Compound & System & Theory & Remark & Result \\
\hline
OH-terminated a-HfO$_2$ (6.7 groups/nm²) following O–H* + Mo[NC(CH3)3]2[N(CH3)2]2(g) → O–Mo[NC(CH3)3]2[N(CH3)2]* + HN(CH3)2(g) & reaction Mo(NtBu)2(NMe2)* + H2 → MoH(NtBu)(NHtBu)(NMe2)*, 2.39 nm² surface unit cell & r2SCAN+rVV10 & one patch of a glass that a learned potential made; other bonds change too; the reference surface relaxed to a lower form & H–N separation at the saddle point for the bond that forms 1.32 Å; Mo–H separation at the saddle point for the bond that forms 1.84 Å; H-H distance at the transition state, for a bond that the reaction breaks 1.10 Å; lower bound on the imaginary frequency of the transition state 1158 cm^-1 \\
amorphous Si3N4 with 4.3 NH2 and 4.3 NH per nm², carrying the product of N-H* + CoCp2 → N-Co(C5H5)* + CpH & reaction Co(C5H5)* + H2 → CoH(C5H5)* + H* (with that H on an atom that held the fragment), 1.16 nm² surface unit cell & r2SCAN+rVV10 & one patch of a glass that a learned potential made; the precursor's own reaction is doubtful; the reference surface relaxed to a lower form; the slab has a lower form & H–N separation at the saddle point for the bond that forms 1.48 Å; Co–H separation at the saddle point for the bond that forms 1.58 Å; H-H distance at the transition state, for a bond that the reaction breaks 0.99 Å; lower bound on the imaginary frequency of the transition state 913 cm^-1; zero-point energy correction to the transition-state energy relative to the separated reactants 0.11 eV \\
bare cubic TaN(100), distorted & reaction aniline → NHPh* + H* (by N-H scission, with the H going to the surface's N), 1.54 nm² cell & r2SCAN+rVV10 & a structure isn't fully relaxed; the ideal slab's distortion is peculiar to this cell & H–N separation at the saddle point for the bond that forms 1.29 Å; d$_{TS}$(N–H) of the bond cleaved in the reaction 1.33 Å; lower bound on the imaginary frequency of the transition state 1479 cm^-1 \\